Simulation summary

Q: What does r²SCAN+D4 give for P substituting for Te in tetradymite (Bi2Te2S) (R-3m) (1 in 14)?
A: The substitution energy E_sub is 1.64 eV.

Q: What does DFT-LDA give for substitutional Ge on the Si site (site 3 of 3) in 5H-CaAlSi (1 of 20 replaced) (remark: doubtful: it includes the strain energy of another functional's geometry)?
A: The substitution energy E_sub is -0.26 eV.

Task: estimate the mBEEF result for substitutional Zr on the Ni site (14-fold site) in nickel germanide Ni2Ge (P6_3/mmc) (1 of 24 replaced) (remark: doubtful: it includes the strain energy of another functional's geometry).
Answer: substitution energy E_sub -0.16 eV

Q: What does r2SCAN meta-GGA give for substitutional P on the S site (next to 1 Hf and 2 Zr) in a sheet of hafnium zirconium tantalum sulfide HfZrTaS6 (1 of 18 replaced)?
A: The substitution energy E_sub is 1.90 eV.

Task: estimate the DFT (PBEsol) result for substitutional Cu on the Zn site in magnesium cadmium zinc sulfide Mg2Cd2ZnS5 (Cm) (1 of 5 replaced).
Answer: substitution energy E_sub 1.92 eV

Q: What does MACE-MPA-0 (machine-learned potential) give for substitutional O on the N site (site 1 of 3) in scandium hafnium nitride ScHf4N5 (C2/m) (1 of 15 replaced)?
A: The substitution energy E_sub is -1.03 eV.

Task: estimate the HSE06 hybrid DFT result for substitutional Si on the C site in magnesium scandium zirconium carbide MgScZr2C (P4/mmm) (1 of 6 replaced).
Answer: substitution energy E_sub 2.26 eV

Task: estimate the DFT-LDA result for substitutional Mn on the Ga site in zincblende GaN (1 of 16 replaced) (remark: doubtful: it includes the strain energy of another functional's geometry).
Answer: substitution energy E_sub 2.43 eV

Task: estimate the optB88-vdW result for substitutional Mg on the In site (site 2 of 4) in In4AlAsSb4 (P1) (1 of 12 replaced) (remark: doubtful: it includes the strain energy of another functional's geometry).
Answer: substitution energy E_sub -0.17 eV

Task: estimate the PET-OMat-S (machine-learned potential) result for substitutional Pb on the In site in Mg-Au-In compound Mg3Au2In (Pmc2_1) (1 of 4 replaced).
Answer: substitution energy E_sub 0.33 eV

Q: What does HSE06 hybrid DFT give for substitutional Mn on the Mg site in magnesium scandium sulfide MgSc3S (Pm-3m) (1 of 8 replaced) (remark: doubtful)?
A: The substitution energy E_sub is 0.34 eV.

Q: What does DFT (PBEsol) give for substitutional Sn on the In site (next to 2 As and 2 P) in In5P2As2Sb (Cm) (1 of 15 replaced)?
A: The substitution energy E_sub is 0.88 eV.